First-principles data

Formula; Space group; Case; Method; Remark; Result
copper rhodium tin sulfide CuRhSnS₄; P4₁22, no. 91; (101)-oriented surface; r2SCAN; may be polar; E_surf 0.77 J/m^2
intermetallic Sc₃Au₂Hg₃ (101̄0); P6̄2m, no. 189; -; r2SCAN; -; E_surf 1.14 J/m^2
FeAsS; P21/c; -; r2SCAN; -; "rigidity modulus 130 GPa; Young's modulus E 304 GPa"
LiNbO3-type MgTiO₃; R3c, no. 161; -; r2SCAN; -; "energy of the self-trapped hole level above the valence band maximum 1.81 eV; energy gain upon hole self-trapping 0.637 eV"
intermetallic BaMg₂Au₃ (010); Cmcm, no. 63; -; r2SCAN; -; E_surf 0.70 J/m^2
BiScTe3; P2/m; -; rev-vdW-DF2; -; cell volume per atom 32.4 A^3/atom
Ga4V2O9; C2/m; ion: H, by: interstitial, directions: 1; a learned potential (on structures that it relaxed and DFT didn't); -; hydrogen interstitial migration energy along the most favorable pathway (machine-learning potential) 0.462 eV
SrGa4O7; C2/c; interstitial O; r2SCAN; -; "single-atom oxygen binding energy in the host -1.33 eV; excess volume of the cell with one added O atom over the pristine cell 6.8 Å³; difference in total cell magnetic moment (with minus without one interstitial O atom) 0.00 μ_B"
K(HF)(H2PO4); P21/c; -; DD-r²SCANH; -; difference between the lowest direct and fundamental band gaps (E_dir − E_g) in DD-r2SCANH 0.00 eV
scandium vanadium germanide ScVGe; I4/mmm, no. 139; (001)-oriented surface; r2SCAN; -; E_surf 0.96 J/m^2
La3MgBi5; P63/mcm; (10-10) surface; r²SCAN+rVV10; -; electron work function 3.90 eV
BaSrInNbO₆; F4̄3m, no. 216; -; r2SCAN; -; cell volume per atom 14.0 A^3/atom